B at a vacancy trap on the N sublattice of Ta₂N (ditantalum nitride) [No. 162] (lowest-energy N site, B coordinated to 6 Ta) was studied in r2SCAN+rVV10 on rescaled r2SCAN geometries (remark: not checked against measurements; the lowest interstitial has a host atom off its site, which may take a high barrier to reach; in the undisturbed crystal it would dissolve less, bind to vacancies more strongly and perhaps move faster), where its binding energy of interstitial boron to the vacancy excluding ZPE (positive for attraction) equals 2.20 eV and its E_b(B–vacancy) for interstitial B (positive = bound, incl. r²SCAN ZPE) equals 2.20 eV.